Computed values

| Formula | Symmetry | System | Functional | Remark | Result |
|---|---|---|---|---|---|
| (10-14) facet of NiCl2 | - | reaction Ni* + 2 Cl* + 2 CNCH3(g) → Ni vacancy + NiCl2(CNCH3)2(g) at a top Ni atom (originally bonded to 5 Cl), cell area 1.44 nm² | HSE06-D3(BJ)//r2SCAN+rVV10 | not checked against measurements; another spin state is close in energy | ΔE_overall per atom removed 0.92 eV |
| W(110)/m-HfO2(010)/W(110) stack with 5.6 extra O atoms per nm² | - | W atom (bonded to 2 O at 2.04 to 2.21 Å, 1 N at 2.14 Å and 6 W at 2.69 to 3.25 Å; bonded to the added N; in the electrode's outer plane) at N on O's site (1.7 Å into the monoclinic HfO2(010) from the electrode's outer plane) in a stack | r²SCAN | one small model of the interface | ground-state net Bader charge on the tungsten atom 0.91 e |
| Ge | Fd-3m | under a constant hydrostatic tension of 2 GPa, in tension along [111], other stresses relaxed, stress and strain counted from the hydrostatic state | r²SCAN | - | true tensile stress at 1% strain 1.40 GPa; true tensile stress at 2.5% strain 3.31 GPa; true tensile stress at 5% strain 6.16 GPa; true tensile stress at 7.5% strain 8.56 GPa; true tensile stress at 10% strain 10.3 GPa; true tensile stress at 12.5% strain 11.6 GPa |
| Mo(110) (clean surface) | - | reaction Mo(CO)6 → Mo(CO)6* (between the inhibitors) at a full inhibitor layer of pyridine (bound by pyridine → C5H4N* + ½ H2; 4.6 per nm²), less one molecule per cell,, 1.54 nm² supercell, gas pressure 10 Pa | transition-state theory on r2SCAN+rVV10 | not checked against measurements; from a constrained structure, not a true saddle; other bonds change too; the product can fall back, so it assumes a further step that takes 1 s; the top may be a constrained point on the way into the layer; with estimated vibrations | log10 of the net rate per site in s⁻¹ at 150 °C, ignoring competing reactions 4.1; log10 of the net rate per site in s⁻¹ at 250 °C, ignoring competing reactions 3.5; log10 of the net rate per site in s⁻¹ at 350 °C, ignoring competing reactions 1.9 |
| gaseous TiCl4(C2H4) | - | - | PBE0-D3(BJ) | - | d(Ti-Cl), centre to ligand 2.167 Å; shortest centre–ligand Ti–C bond length 3.926 Å; maximum Ti-C distance between the central atom and its ligands 3.931 Å; IAO atomic charge at the Ti center 1.18 e; q(Ti) of the central atom from Bader analysis 2.07 e |
| TaP | I41md | free-standing 1.14 nm thick (001) film, 8 atomic layers, unlike faces with the top one Ta-terminated | r²SCAN | not checked against measurements; magnetic here, unlike the bulk, perhaps spuriously | E − E_bulk per atom at 0 K 0.446 eV/atom; surface excess energy based on nominal area at 0 K 2.59 J m⁻² |
| the reaction SiHF2* → SiF2* + H* on Ru/Si-terminated CsCl-type RuSi(110) | - | - | harmonic transition-state theory on RPBE//rev-vdW-DF2 | - | log10 of the forward rate constant in s⁻¹ at 200 °C 8.6; log10 of the forward rate constant in s⁻¹ at 300 °C 9.5; log10 of the forward rate constant in s⁻¹ at 400 °C 10.1; log10 k_b (s⁻¹ per site, unit coverages) at 300 °C 10.5 |
| MoF6 adsorbed on the hydroxylated monoclinic HfO2 (-111) surface (2.3 terminal OH/nm² and 2.3 bridging OH/nm²) | - | non-dissociative adsorption, θ = 0.76 nm⁻² | ωB97M-V//r2SCAN+rVV10 | not checked against measurements; partly dissociated, with a bond stretched by over 18% | ΔE_ads (negative means binding) -2.71 eV |
| amorphous SiO2 with 4.1×10¹⁴ OH/cm² | - | reaction O-H* + Ta(NtBu)(NMe2)3 → O-Ta(NtBu)(NMe2)2* + HNMe2 (Ta(NtBu)(NMe2)3 = (tert-butylimido)tris(dimethylamido)tantalum), supercell area of 1.45 nm² | r2SCAN+rVV10 | one patch of a glass that a learned potential made; the saddle may be that of another motion; the slab has a lower form | d_TS(H–N) of the bond formed in the reaction 1.07 Å; d_TS(Ta–O) of the bond formed in the reaction 3.28 Å; O–H separation at the saddle point for the bond that breaks 1.55 Å; Ta–N separation at the saddle point for the bond that breaks 2.21 Å; lower bound for the imaginary normal-mode frequency of the first-order saddle point 35 1/cm; ZPE correction to the transition-state energy, relative to the separated reactants 0.12 eV |
| stack of MoSe2, WSe2 and WSe2 (bottom to top) in AbA BcB CaC stacking | - | stacking sequence read from the bottom up, capital letters denote anions, lattice-matched by strain | rev-vdW-DF2 | not checked against measurements | a 3.297 Å; interlayer E_bind (per interface) 22.39 meV/Å²; potential step (top vacuum minus bottom vacuum) -66.1 mV; OOP 2D polarization (positive when pointing up) -0.585 pC/m |
| bare TiSi2 (C54) (001) | - | reaction RuCpEt(CO)2 → Ru(C5H5)Et(CO)* + CO* (RuCpEt(CO)2 = dicarbonyl(cyclopentadienyl)(ethyl)ruthenium), 1.57 nm² supercell, gas pressure 10 Pa | transition-state theory on rev-vdW-DF2//r2SCAN+rVV10 | this method missed its lab check on sticking probabilities; a higher saddle may lie on the way; includes a rearrangement of the surface; other bonds change too; the adsorbed molecule has a nearly broken bond; the slab has a lower form | log10 of the rate constant from the adsorbed state in s⁻¹ at 250 °C 11.6 |
| Rh3/H-Si(111), with one H on every top Si atom | - | minimum-energy geometry found, adsorbate–surface reaction allowed | r2SCAN+rVV10 | it reacts with the surface, and a lower structure may well be missing | d_min(Rh-Rh) in the cluster 2.66 Å; nearest-neighbour distance to surface H 1.66 Å; sum of the Hirshfeld spin moments of the cluster atoms 0.0 μ_B; adhesion energy from a single-point free-cluster reference at the supported geometry (positive if bound) 11.92 eV |
| clean amorphous InGaZnO4 surface | - | N atom (bonded to 3 C and In) of intact adsorbed (3-dimethylaminopropyl)dimethylindium, surface concentration Γ = 0.86 nm⁻² | PBEsol ΔSCF on r2SCAN+rVV10 geometries | its lab check passed, but had no case like this; one small patch, and a learned potential made the glass; partly dissociated, with a bond stretched by over 18%; at best metastable, as a reacted form is lower | E_B(N 1s) (adsorbate-free surface E_vac = 0, calibrated to one experimental line) 406.71 eV |
| the reaction Rh(CH2CHCHCH2)(Cp)* + H* → Rh(CH2CHCHCH2)* + CpH* on Rh(111) | - | - | RPBE//rev-vdW-DF2 | this method puts whole depositions too far uphill | ΔE of reaction with adsorbates at infinite separation 0.03 eV |
| amorphous Al2O3 with 7.2 OH per nm² | - | reaction Mo(cht)(CO)3 → Mo(cht)(CO)2* + CO (Mo(cht)(CO)3 = tricarbonyl(cycloheptatriene)molybdenum), 1.11 nm² cell | optB88-vdW//r2SCAN+rVV10 | not checked against measurements; one patch of a glass that a learned potential made; the slab has a lower form | reaction energy to the adsorbed products, relative to the separated reactants -0.38 eV; overall reaction energy, separated reactants to separated products -0.04 eV; gaseous product desorption energy 0.35 eV |
| amorphous In-Ga-O with In:Ga = 1:2 | - | O atom (bonded to 3 Ga at 1.88 to 1.96 Å), pristine, quenched model 1 | r2SCAN with semicore states | such values missed their lab check; a learned potential made the glass | nuclear quadrupole coupling constant C_Q of ¹⁷O 6.14 MHz |
| gas-phase dissociative electron attachment e⁻ + Me2SO2 → CH3SO2 + CH3⁻ | - | parent molecule: dimethyl sulfone | B2GP-PLYP-D3(BJ)//ωB97X-D3(BJ) | not checked against measurements | thermodynamic threshold energy at 0 K 2.95 eV |
| amorphous In-Zn-O with In:Zn = 1:2 | - | In atom (bonded to 4 O; 3.33 Å from the defect) at an O vacancy holding two H (charge +2; as one H on metal and a hydroxyl; the missing O was bonded to 2 In and 2 Zn; nearest metals Zn at 2.0 Å, In at 2.1 Å, In at 2.6 Å, Zn at 3.0 Å and Zn at 3.0 Å) | r²SCAN | such values missed their lab check, which had only other elements; a learned potential made the glass | ¹¹⁵In quadrupolar coupling constant C_Q -143 MHz; electric-field-gradient (EFG) asymmetry η 0.79 |
| Ru(0001) slab, initially bare, with O surface coverage of 4.0 atoms per square nanometre | - | cell area 0.76 nm² | RPBE//r2SCAN+rVV10 | r2SCAN+rVV10 missed its lab check on level shifts | Φ 4.99 eV; work-function difference, modified minus unmodified surface 0.19 eV |
| CHCN* dissociation into CH* and CN* on W(110) | - | - | optB88-vdW//rev-vdW-DF2 | not checked against measurements | ΔE of reaction with adsorbates at infinite separation -1.31 eV |
| amorphous In-Ga-O with In:Ga = 1:1 | - | Ga atom (bonded to 4 O; 2.75 Å from the defect) at an O vacancy holding one H (charge -1; as H on metal; the missing O was bonded to 3 In and 1 Ga; nearest metals In at 2.0 Å, Ga at 2.1 Å, In at 2.2 Å, In at 2.4 Å and Ga at 3.2 Å) | r²SCAN | not checked against measurements; a learned potential made the glass; it may ionize in a larger cell; metals trap two of the electrons, and in HSE06 such forms are almost never as stable as charge +1; without the cell's charged background, about 0.2 eV higher per unit of positive charge; with the core hole its sign may differ | Ga 1s binding energy shift without final-state effects, relative to the Ga average in the defect-free film 0.21 eV; change in the atom's initial-state Ga 1s binding energy on introducing the defect 0.01 eV |
| antipolar orthorhombic (Pbca) Hf0.5Zr0.5O2 doped with 18.8 cat.% Sc, charge-compensated by oxygen vacancies on 4.69% of the O sites | - | zero stress, one Hf13Zr13Sc6O61 special quasirandom structure (SQS) | HSE06 on r2SCAN+rVV10 geometries | not checked against measurements | calculated band-gap energy (counting any defect levels) 5.46 eV |
| gaseous Co(NH2)2 | - | name: diamidocobalt | ωB97M-V//ωB97X-D3(BJ) | - | multiplicity of the most stable spin state 4 |
| hexagonal wurtzite GaN having Ca on 12.5% of its cation sites and compensating vacancies on 4.17% of its N sites | - | zero stress, one Ga42Ca6N46 special quasirandom structure (SQS) | r2SCAN+rVV10 | the gap is narrow, which makes responses unsure | mean Born effective charge of Ga, ⊥ c 2.62 e; mean transverse (Born) effective charge Z*_T of Ga for displacement and polarization along c 2.76 e; mean Born effective charge of Ca, ⊥ c 2.29 e; mean transverse (Born) effective charge Z*_T of Ca for displacement and polarization along c 2.48 e; mean Born effective charge of N, ⊥ c -2.69 e; mean transverse (Born) effective charge Z*_T of N for displacement and polarization along c -2.85 e |
| AlN(0001) surface with 3/4 of the topmost Al atoms terminated by NH2 and the remaining 1/4 by NH3 | - | Si atom (in Cl3Si; bonded to 3 Cl, and to N of the surface) of reacted SiCl4 (split into Cl3H2NSi (with NH2 from the slab, with no bond to the surface) and Cl (on Al)), surface concentration Γ = 1.00 nm⁻² | PBEsol ΔSCF on r2SCAN+rVV10 geometries | its lab check passed, but had no case like this; the slab has an unscreened polarization field; the slab's own field lowers the top's lines by roughly 0.55 eV against the substrate's; other products may be lower | E_B(Si 2p3/2) (adsorbate-free surface E_vac = 0, calibrated to one experimental line) 107.44 eV |
| amorphous In-Zn oxide (In:Zn = 2:1) | - | Zn atom (bonded to 5 O at 1.94 to 2.14 Å), defect-free, quenched sample 1 | HSE06 on r2SCAN geometries | such values missed their lab check; a learned potential made the glass; the sign means little, as η is near 1 | C_Q(⁶⁷Zn) -10.9 MHz |
| Au | Fm-3m | unsupported (110) film with a thickness of 1.17 nm, made, 8 atomic layers thick, [001] transport direction, T = 300 K | r²SCAN | not checked against measurements | width-normalized ballistic conductance at ΔE_F = -0.2 eV 11.2 G₀/nm; width-normalized ballistic conductance at ΔE_F = -0.1 eV 11.2 G₀/nm; width-normalized ballistic conductance at ΔE_F = +0.1 eV 10.9 G₀/nm; width-normalized ballistic conductance at ΔE_F = +0.2 eV 11.2 G₀/nm |
| amorphous oxide with a metal composition of In:Ga:Zn = 1:3:2 | - | Ga atom (bonded to 4 O; 2.47 Å from the defect) at interstitial H (charge +1; as a hydroxyl; nearest metals Ga at 2.5 Å, Zn at 2.6 Å, Zn at 2.6 Å, Zn at 2.7 Å and Zn at 2.7 Å) | r²SCAN | not checked against measurements; a learned potential made the glass; without the cell's charged background, about 0.2 eV higher per unit of positive charge; with the core hole its sign may differ | Ga 1s binding energy shift without final-state effects, relative to the Ga average in the defect-free film 0.34 eV; change in the atom's initial-state Ga 1s binding energy on introducing the defect 0.46 eV |
| CoSi2 film grown by thermal ALD from sequential Co(CH2CHCH2)(CO)3 and SiH3N(CH3)2 exposures, in that order, on Si-terminated CoSi2(111) | - | doses: 10 Pa for 2 s then 100 Pa for 10 s, with 5 s purges | a mean-field microkinetic model on r2SCAN+rVV10//rev-vdW-DF2 (worse than guessing on published processes) | this model missed its lab check; growth from the precursor alone may be false; the model has no sink for the precursor's carbon, so any that stays limits growth; no growth of CoSi2, with solid C favoured; that may be false, as this functional puts deposition too far uphill | net growth per cycle of cobalt at a deposition temperature of 200 °C 0.14 atoms/nm²; net growth per cycle of silicon at a deposition temperature of 200 °C 0.28 atoms/nm² |
| Mo(OH)N* → MoON* + H* on the Mo/N-terminated β-Mo2N(001) surface | - | - | r2SCAN+rVV10//rev-vdW-DF2 | this method puts whole depositions too far uphill | ΔE of reaction with adsorbates at infinite separation -0.18 eV |
| 4H-CSi | - | Pd_{i} center | DD-RSH-CAM | a lower state may be missing; this method missed its lab check on levels | PL FWHM (300 K, electron capture, initial charge +1) 0.45 eV |
| gaseous CF3CH2I | - | name: 1,1,1-trifluoro-2-iodoethane | ωB97X-D3(BJ) | - | ZPE correction 1.174 eV; lowest harmonic wavenumber ν̃_min 83 1/cm; maximum harmonic wavenumber ν̃_max 3219 1/cm |